Formula, Space group, Case, Functional, Remark, Result
Pt (platinum), -, "(111)-oriented film, thickness of about 9 Å, with substitution of the outermost Pt by Rh", PBEsol, -, total magnetic moment per atom 0.43 μB per atom
CoCuAl2, P4/mmm, "neutral Al-on-Cu antisite, 32-atom cell", PBE, -, average DOS within approximately ±0.4 eV of the Fermi level 0.374 states/eV per atom; spin polarization P close to the Fermi level -4.60 %; largest on-site spin moment 0.505 μ_B
CsRbPt3S4, "Fmm2, #42", -, PBEsol, -, lattice parameter along the a axis 6.401 Å; lattice parameter b 10.87 Å; unit-cell parameter c 13.28 Å; ρ_calc 6.698 g/cm3; average distance from each atom to its closest neighbor 2.624 Å; shortest interatomic contact 2.341 Å
Pb6SiO8, "P6_3mc, #186", "neutral interstitial Li, 30-atom supercell, referenced to the pure elements", PBEsol, -, E_form -1.18 eV
IrCoAl2, "P4/mmm, #123", -, PBE, -, total magnetic moment per atom 0.06 μB per atom
YAuPb, "F-43m, #216", "neutral Y-on-Pb antisite, cell size N_atoms = 24", WC, doubtful, average DOS within approximately ±0.4 eV of the Fermi level 0.287 states/eV per atom
In2AlAs3 (11-20) surface, "P3m1, #156", 4.3 Å slab, HSE06, -, electron affinity (EA) 3.37 eV
Ag2CuSn, Pmn21, "(100) surface, 6.9 Å film", PBEsol, -, WF 4.54 eV
W2AlN, "P6_3/mmc, #194", -, PET-MAD-S 1.6 (machine-learned potential), -, enthalpy of formation -0.14 eV atom⁻¹
ordered W0.5Mo0.5N (100) surface, "Imm2, #44", 7.1 Å slab, LDA, doubtful: it includes the strain energy of another functional's geometry, γ_surf 2.63 J/m^2
MoGe2, Pnma, "(001) surface, 8.5 Å film", PBE, doubtful: it includes the strain energy of another functional's geometry, γ_surf 2.19 J/m^2
SnO (tin monoxide), -, "neutral O monovacancy in a sheet, 36-atom supercell, O-rich conditions", PBE, -, E_form 3.95 eV
ordered Hf0.5Ti0.5Ge (010) surface, "P2_1/m, #11", 9.5 Å slab, PBEsol, -, average distance from each atom to its closest neighbor 2.575 Å; distance between the top and bottom atomic planes of the slab 7.912 Å; shortest interatomic contact 2.514 Å
SiGe5C6, P31m, -, PBEsol, -, enthalpy of formation 0.26 eV atom⁻¹
PtSeTe, P3m1, "(11-20) surface, 5.9 Å film", PBE, -, average DOS within approximately ±0.2 eV of the Fermi level 0.332 states/eV per atom
chalcopyrite copper gallium sulfide, -, "neutral interstitial H, 32-atom supercell, referenced to the pure elements", PBEsol, -, E_form 1.53 eV